First-principles data

A neutral Au-on-Rh antisite in AuRhO2 (P63/mmc) (32-atom cell, from the pure elements) was studied in r²SCAN+D3(BJ), where its ΔE_f equals 3.6 eV.
Within PBEsol, Mg2NiPdO6 (R3, no. 146) is found to have an arithmetic mean of the Voigt and Reuss shear moduli of 81.23 GPa, a Hill-averaged Young's modulus of 210.7 GPa, a maximum phonon frequency at Γ (simulation cell) of 658.2 cm^-1, an alloy formation enthalpy from the R-3 parent compounds MgNiO3 and MgPdO3 of 6.541 meV atom⁻¹, a VRH Poisson's ratio of 0.297 and a polycrystalline P-wave velocity of 7.349 km/s.
Within r²SCAN+rVV10, a sheet of GeAs2Te4 (R-3m) (2 layers) is found to have a cleavage energy E_cl of 0.3 J/m^2.
A 2D sheet of ZrSnS3Se (Cm, no. 8) (thickness of 2 layers) was studied in rVV10, where its cleavage energy E_cl equals 0.4 J/m^2.
ordered PbS0.75Te0.25 (Amm2, no. 38) was studied in PBEsol, where its computed highest occupied to lowest unoccupied eigenvalue gap equals 0.059 eV.
V_Ga^{0} (8-fold site) in CaIrGa3 (I4mm, no. 107) (25 atoms per supercell) was studied in HSE12, where its near-Fermi-level density of states (DOS, window half-width ≈ 0.4 eV) equals 0.355 states/eV per atom.
Zn3In2Se6 (R3, no. 146) was studied in DD-r²SCANH, where its computed band-gap energy equals 2.1 eV.
Ru substituting for Ti in Rb2TiF5 (P4/mmm) (1 in 4) was studied in PBEsol, where its near-Fermi-level density of states (DOS, window half-width ≈ 0.4 eV) equals 0.312 states/eV per atom, its spin polarization ratio near the Fermi energy equals 77.82 %, its net spin magnetic moment per cell equals 2 μ_B and its maximum atom-resolved spin moment equals 0.619 μ_B.
Within HISS, a V5Ru2(100) slab (C2/m, no. 12) (9.3 Å thick film) (remark: doubtful: it includes the strain energy of another functional's geometry) is found to have an E_surf of 3.6 J/m^2.
CrNi14Cu (P4/mmm, no. 123) was studied in PBEsol, where its lattice constant a equals 4.915 Å and its c lattice constant equals 6.922 Å.
a Ba3SnN(11-20) slab (P6_3/mmc, no. 194) (7.6 Å thick film) was studied in HSE06, where its computed band-gap energy equals 0.0 eV.
Within PBEsol, Vac_Ga^{0} (10-fold site) in V5Ga3 (Fmmm, no. 69) (supercell of 32 atoms, under vanadium-rich conditions) is found to have a ΔE_f of 3.2 eV.
Within r²SCAN+D3(BJ), BaSr3S4 (P4/mmm) is found to have a hole effective mass m_h* harmonically averaged over directions of 0.574 m_e.
Within r2SCAN, an ordered Si0.5Sn0.5(001) slab (Fmmm, no. 69) (H-terminated 16.4 Å slab) (remark: doubtful: the gap is so narrow that the bands may be crossed or inverted) is found to have a computed band-gap energy of 0.0 eV.
YNb2Ru3 (P4/mmm, no. 123) was studied in PBEsol (remark: without LO-TO splitting), where its top zone-centre optical mode equals 228 cm^-1.
Si_As (6-fold site) in BaSrCdAs2 (Cmc2_1, no. 36) (on 1 of 12 sublattice sites) was studied in r2SCAN, where its lattice constant a equals 4.560 Å, its unit cell dimension b equals 17.65 Å, its c lattice constant equals 7.623 Å, its ⟨d_NN⟩ (dopant site, 6-fold coordination) equals 3.049 Å and its relative change in volume per atom equals 0.112 %.
Within r²SCAN+rVV10+SOC, La3GeN (P4/mbm) is found to have a volume of 25 A^3/atom.
Pb_Ga in chromium gallium carbide MAX phase (P6_3/mmc, no. 194) (with 12.5% lead) was studied in TM (remark: doubtful), where its near-Fermi-level density of states (DOS, window half-width ≈ 0.4 eV) equals 0.741 states/eV per atom, its spin polarization ratio near the Fermi energy equals 8.49 %, its net spin magnetic moment per cell equals 4.637 μ_B and its maximum atom-resolved spin moment equals 1.555 μ_B.
Within vdW-DF-cx, the (110) surface of TaCuZn2 (P4mm) (4.0 Å film) is found to have a near-Fermi-level density of states (DOS, window half-width ≈ 0.2 eV) of 0.635 states/eV per atom.
Within mBEEF, a 2D sheet of InSnSe3 (P-31m, no. 162) (1 ML) is found to have an ionization potential (IP) of 6.1 eV.
The (110) surface of Fr2Te3 (Cmc21) (20.8 Å film) was studied in PBEsol, where its ionization potential (IP) equals 4.0 eV.
V_N^{0} (site 1 of 5) in In3Al3N5P (Cm, no. 8) (36 atoms per supercell) was studied in PBEsol, where its computed highest occupied to lowest unoccupied eigenvalue gap equals 0.000 eV.
Within HISS, the (001) surface of KTiPSe5 (C2/m) (13.1 Å film) is found to have a computed band-gap energy of 2.2 eV.
Within HSE06, a Zr6PtPd(100) slab (I4/mmm, no. 139) (9.3 Å thick film) is found to have a computed band-gap energy of 0.0 eV.
Within r2SCAN, V_Te^{0} (next to 2 Pb and 4 Sn) in PbSnSTe (P-1, no. 2) (32-atom cell, chemical potentials of the pure elements) (remark: doubtful) is found to have a ΔE_f of 1.8 eV.
Within HSE06, a neutral Ta-on-Cr antisite in Ta4MoCr (P4/mmm) (24-atom cell, from the pure elements) (remark: doubtful: it includes the strain energy of another functional's geometry) is found to have a ΔE_f of -0.3 eV.
A 2D sheet of LiZnCl3 (C2/m, no. 12) (thickness of 2 layers) was studied in HSE06+D3, where its ionization potential (IP) equals 8.9 eV.
A (010)-oriented film of InAuZrTe3 (approximately 8 Å thick, indexed in the ordered unit cell, with Ag on the outermost In sites) was studied in PBEsol, where its near-Fermi-level density of states (DOS, window half-width ≈ 0.2 eV) equals 0.312 states/eV per atom.
FeCoPt2 (Cm, no. 8) was studied in vdW-DF-cx, where its magnetization M equals 1.3 μB/atom.
a Ta2W(10-11) slab (P-3m1, no. 164) (9.2 Å thick film) was studied in PET-OMat-S (machine-learned potential), where its E_surf equals 3.1 J/m^2.
a Ca2BiF(100) slab (P4/nmm, no. 129) (11.6 Å thick film) was studied in HSEsol+SOC, where its EA equals 2.2 eV.
an YTi2Ga2(100) slab (I4/mmm, no. 139) (6.0 Å thick film) was studied in HISS (remark: doubtful: it includes the strain energy of another functional's geometry), where its E_surf equals 1.6 J/m^2.